Calculated properties

HISS predicts that hydrogen-occupied oxygen vacancy (one H) in a-In-Ga-Zn-O, metal atomic ratio In:Ga:Zn = 2:1:2 (remark: a learned potential made the glass; not checked against measurements) has a lowest single-hop barrier, standard deviation over sites (q = +1, H moves among the metals) of 0.95 eV.
hybrid DFT (HSE06) gives a-In-Ga-Zn-O (In:Ga:Zn = 2:3:1) containing an H_i defect (remark: a learned potential made the glass; not checked against measurements; in r2SCAN it would probably ionise first at some sites) a lowest single-hop barrier, standard deviation over sites (q = -1, H moves among the metals) of 0.36 eV.
DFT (r2SCAN) gives an O vacancy in amorphous In-Zn oxide (In:Zn = 1:3) (remark: a learned potential made the glass; not checked against measurements) a standard deviation over sites of the lowest single-hop vacancy migration barrier, charge +2 of 0.36 eV.
DD-PBE0 predicts that V_O + 1H defect complex in low-density a-InGaZnO4, ρ = 5.24 g cm⁻³ (remark: a learned potential made the glass; not checked against measurements) has a standard deviation among sites of the lowest single-hop barrier for hydrogen hopping from a metal to a hydroxyl, charge state +1 of 0.29 eV and a lowest single-hop barrier, standard deviation over sites (q = +1, H moves among the metals) of 0.75 eV.